Computed values

| formula | space group | case | method | remark | result |
|---|---|---|---|---|---|
| Mg2Si | Fm-3m | (110) surface, 8.9 Å film | PBEsol | - | avg. NN distance r_NN 2.694 angstrom; film thickness (nucleus to nucleus) 6.710 angstrom; shortest interatomic distance 2.671 angstrom |
| zinc-blende BP(110) slab | - | thickness t = 9.6 Å | PBE | - | ionization potential (IP) 5.58 eV |
| LuScSi2O7 | C2 | Cd substituting for Sc, 1 in 4 | PBE | - | unit cell dimension a 6.701 angstrom; b 8.830 angstrom; c-axis length 4.767 angstrom; mean dopant-site bond length (CN = 6) 2.327 angstrom; change in average atomic volume 1.925 % |
| MgZn5O6 | #146 | neutral Vac_O (site 4 of 4), 24-atom supercell, elemental reference states | PW91 | doubtful: it includes the strain energy of another functional's geometry | formation energy 4.15 eV |
| Rb2SnBr3I3 | Fmm2 | - | PBEsol | doubtful: the gap is so narrow that the bands may be inverted | hole eff. mass (directional harmonic avg.) 0.629 m₀ |
| Li2TaNbO6 | R-3 | neutral Ta-on-Nb antisite, 40-atom cell, from the pure elements | PET-OMat-S (machine-learned potential) | - | formation energy -1.25 eV |
| CoNiAl2(100) slab | #4 | thickness t = 13.7 Å | r2SCAN+rVV10 | - | work function 4.67 eV |
| Co4SiGe | #26 | Fe_Co (next to 8 Co, 3 Ge and 2 Si), 12.5% Fe-doped | PBEsol | - | N(E) within ~0.4 eV of E_F 1.041 states/eV per atom; spin polarization P close to the Fermi level -16.52 %; total spin magnetic moment of the cell 3.739 μ_B; largest atomic spin magnetic moment 1.312 μ_B |
| RuAl2(110) slab | #139 | thickness t = 17.8 Å | PBEsol | doubtful: it includes the strain energy of another functional's geometry | surface energy γ 1.97 J/m² |
| hcp Lu(0001) slab | - | thickness t = 16.4 Å | PBE | - | avg. NN distance r_NN 3.384 angstrom; film thickness (nucleus to nucleus) 13.65 angstrom; shortest interatomic distance 3.371 angstrom |
| Cd3S2Te | P3m1 | neutral O interstitial, under -3% of biaxial strain in the (0001) plane (on the ordered crystal's own axes), 24-atom cell, from the pure elements | PBE | doubtful: it includes the strain energy of another functional's geometry | formation energy 1.32 eV |
| CoNiSi4 | #166 | - | PBE | - | unit cell dimension a 3.805 angstrom; c-axis length 37.40 angstrom |